Simulation summary

We ran r2SCAN+U shifted to the HSE06 gap on Cu$_{2}$NiO$_{4}$ (space group #88) and found that its refractive index at long wavelengths is 3.06, its electronic permittivity is 9.37, its refractive index at 589 nm is 4.15, its birefringence at long wavelengths is 0.393, its birefringence at 589 nm is 0.345 and its onset of direct absorption at 1 per μm is 2.03 eV.
When YIr$_{6}$Ge$_{4}$ (space group #187) is calculated with DFT (r2SCAN) (remark: metallic, and in good metals electrons carry most of the heat), the bulk over shear modulus is 2.50, the longitudinal sound speed is 4.93 km/s, the transverse sound speed is 2.52 km/s, the mean sound speed is 2.82 km/s, the Debye temperature is 335 K and the minimum lattice thermal conductivity is 0.89 W/(m K).
We ran r2SCAN+rVV10 on C$_{18}$H$_{26}$Lu$_{2}$N$_{2}$O$_{20}$ (space group #2) and found that its hole mass (at 19° from [110]) is 10 m_e, its hole mass (at 22° from [1−11]) is 29 m_e and its hole mass (at 4° from [1−1−1]) is 49 m_e.
We ran DFT (r2SCAN) on CsCo$_{2}$S$_{2}$ (space group #139) and found that its largest spin moment within a sphere is 2.22 μB.
When Ba$_{3}$In$_{2}$O$_{5}$Cl$_{2}$ (space group #139) is calculated with DFT (r2SCAN), the bulk over shear modulus is 2.03, the longitudinal sound speed is 4.57 km/s, the transverse sound speed is 2.49 km/s, the mean sound speed is 2.78 km/s, the Debye temperature is 311 K and the minimum lattice thermal conductivity is 0.75 W/(m K).
When SrRhGa$_{5}$ (space group #123) is calculated with DFT (r2SCAN), the nearest neighbours (Rh–Ga) is 2.57 Å, the nearest neighbours (Ga–Ga) is 2.64 Å and the nearest neighbours (Sr–Ga) is 3.11 Å.
When Sr2MgPd3As4 (space group P-4m2) is calculated with DFT (r2SCAN), the resistivity times mean free path along worst axis is 59.1 ×10⁻¹⁶ Ω m².
We ran r2SCAN+rVV10 on K$_{4}$NaCe$_{3}$Se$_{8}$ (space group #166) and found that its magnetisation is 0.024 T and its spin polarisation at Fermi level is 100 %.